First-principles data

Task: estimate the r²SCAN result for CeYO2Se (Cm).
Answer: average electron effective mass 2.10 mₑ

Q: What does r²SCAN give for Pr3Co3Ga (Cmcm)?
A: The n(Ga 4p) per atom summed over filled states is 2.4 and the mean energy of the filled gallium 4p states measured from the Fermi level is -2.37 eV.

Task: estimate the HSE06 result for Cs2PbFeBr6 (Immm).
Answer: computed direct gap E_g^dir 3.35 eV and computed fundamental gap including spin–orbit effects 3.05 eV

Task: estimate the r²SCAN result for Ru3Al2Si3 (P-1).
Answer: computed E_g 0.19 eV

Q: What does r²SCAN give for Y3Cu4P4O2 (I4/mmm)?
A: The n(O 2p) per atom summed over filled states is 4.9 and the mean energy of the filled oxygen 2p states measured from the Fermi level is -3.85 eV.

Task: estimate the r²SCAN result for WFe5Si4 (P4/mmm).
Answer: closest Fe–Si contact distance 2.33 Å and closest W–Fe contact distance 2.63 Å

Q: What does r2SCAN + SOC give for ordered K2.5Na0.5S2O6Cl (P4/mnc)?
A: The valence-band spin splitting is 0.00 meV, the VB spin-splitting coefficient α is 0.00 eV Å, the spin splitting Δ_CB is 0.00 meV and the CB spin-splitting coefficient α is 0.00 eV Å.

Q: What does r2SCAN+rVV10 give for KAgBiCl5 (C2/c)?
A: The heat of formation is -1.34 eV atom⁻¹.